Calculated properties

Within r2SCAN meta-GGA, tetragonal PbGeO4 [P-42_1m, #113] is found to have a density of 8.263 g/cm³, a mean distance to the nearest neighbour of 1.936 Å, a lattice constant a of 4.681 Å, a lattice constant c of 6.306 Å and a mean distance from the Pb site to its 6 nearest neighbours of 2.147 Å.

tetragonal TiMoCo6 [P4/mmm, #123] was studied in DFT (PBEsol), where its density equals 9.361 g/cm³, its mean distance to the nearest neighbour equals 2.488 Å, its lattice constant a equals 3.534 Å, its lattice constant c equals 7.064 Å and its mean distance from the Co site to its 12 nearest neighbours equals 2.499 Å.

orthorhombic Ga4N2AsSb [Pmm2, #25] was studied in r2SCAN meta-GGA, where its density equals 5.777 g/cm³, its mean distance to the nearest neighbour equals 2.151 Å, its lattice constant a equals 3.224 Å, its lattice constant b equals 8.165 Å, its lattice constant c equals 5.500 Å and its mean distance from Ga to its 2 nearest neighbours equals 2.063 Å.

Within DFT (PBEsol), tetragonal iron diarsenide (FeAs2) [I4/mcm, #140] is found to have a density of 8.129 g/cm³, a mean distance to the nearest neighbour of 2.497 Å, a lattice constant a of 5.631 Å, a lattice constant c of 5.300 Å and a mean distance from the As site to its 15 nearest neighbours of 2.890 Å. In experiments on FeAs2 (loellingite, Pnnm), the density is 7.47 g/cm³ (298 K).